Computed values

## rhombohedral YOF (No. 166), substitutional Au impurity at the Y site
r²SCAN results
nearest-neighbour Au–O distance, charge state 0: 1.94 Å
off-center displacement of Au (charge state 0): 0.99 Å
nearest-neighbour Au–O distance, charge state -1: 2.04 Å
off-center displacement of Au (charge state -1): 0.88 Å
nearest-neighbour Au–O distance, charge state -2: 2.03 Å
off-center displacement of Au (charge state -2): 0.92 Å

## the reaction CH3CO* → CH2CO* + H* on Al/Ru-terminated RuAl(110)
r²SCAN+rVV10//rev-vdW-DF2 results
remark: not checked against measurements; the slab's lower magnetic state isn't used
ΔE_rxn (species adsorbed separately): -0.04 eV